Computed values

Q: What does r2SCAN give for the symmetric tilt grain boundary in hcp Zr with tilt axis [1-210] and grain boundary plane (30-31) (remark: a lower structure may exist; may depend on the cell's size)?
A: The d_min(Zr-Zr) is 2.72 Å.